Simulation summary

bismuth chromium sulfide BiCrS2 (space group R-3m) by r2SCAN => interband contribution to ε_2 at 3 eV 12, interband contribution to ε_2 at 5 eV 7.0
Ca-Cu compound CaCu (space group R-3m) by r²SCAN+rVV10 => interband contribution to ε_2 at 0.5 eV 63, interband contribution to ε_2 at 0.75 eV 35, interband contribution to ε_2 at 1 eV 15, interband contribution to ε_2 at 1.25 eV 16, interband contribution to ε_2 at 1.5 eV 12, interband contribution to ε_2 at 2 eV 4.7
Pt-Au-In-Bi compound PtAu2In2Bi2 (space group C2/m) by r²SCAN+rVV10 => interband contribution to ε_2 at 0.5 eV 60, interband contribution to ε_2 at 0.75 eV 66, interband contribution to ε_2 at 1 eV 48, interband contribution to ε_2 at 1.25 eV 41, interband contribution to ε_2 at 1.5 eV 40, interband contribution to ε_2 at 2 eV 28
Ba-Sr-Zn compound BaSrZn4 (space group Imm2) by r2SCAN => interband contribution to ε_2 at 0.5 eV 85, interband contribution to ε_2 at 0.75 eV 56, interband contribution to ε_2 at 1 eV 32, interband contribution to ε_2 at 1.25 eV 20, interband contribution to ε_2 at 1.5 eV 16, interband contribution to ε_2 at 2 eV 20
Pd-Ag-Bi compound Pd9AgBi2 (space group P4/mmm) by r2SCAN => interband contribution to ε_2 at 0.5 eV 54, interband contribution to ε_2 at 0.75 eV 52, interband contribution to ε_2 at 1 eV 67, interband contribution to ε_2 at 1.25 eV 57, interband contribution to ε_2 at 1.5 eV 44, interband contribution to ε_2 at 2 eV 29
europium tin arsenide Eu5Sn2As6 (space group Pbam) by r²SCAN+rVV10 => interband contribution to ε_2 at 3 eV 12, interband contribution to ε_2 at 5 eV 9.8
Ni-Ir-Cu-Ga compound NiIrCuGa (space group Pmmm) by r2SCAN => interband contribution to ε_2 at 0.5 eV 99, interband contribution to ε_2 at 0.75 eV 47, interband contribution to ε_2 at 1 eV 32, interband contribution to ε_2 at 1.25 eV 23, interband contribution to ε_2 at 1.5 eV 23, interband contribution to ε_2 at 2 eV 18
Pd-Al compound Pd5Al (space group P-62m) by r2SCAN => interband contribution to ε_2 at 3 eV 11, interband contribution to ε_2 at 5 eV 5.5
AcC2 (space group I4/mmm) by r2SCAN => interband contribution to ε_2 at 3 eV 0.19, interband contribution to ε_2 at 5 eV 1.4
Ta4C3 (space group R3m) by r2SCAN => interband contribution to ε_2 at 0.5 eV 53, interband contribution to ε_2 at 0.75 eV 69, interband contribution to ε_2 at 1 eV 37, interband contribution to ε_2 at 1.25 eV 35, interband contribution to ε_2 at 1.5 eV 30, interband contribution to ε_2 at 2 eV 24
Sr-Rh-Cu-Sn compound Sr2RhCu3Sn4 (space group P-4m2) by r2SCAN => interband contribution to ε_2 at 3 eV 9.1, interband contribution to ε_2 at 5 eV 6.5
barium palladium antimonide BaPdSb (space group P-6m2) by r²SCAN+rVV10 => interband contribution to ε_2 at 0.5 eV 2.1, interband contribution to ε_2 at 0.75 eV 7.8, interband contribution to ε_2 at 1 eV 26, interband contribution to ε_2 at 1.25 eV 4.0, interband contribution to ε_2 at 1.5 eV 1.8, interband contribution to ε_2 at 2 eV 11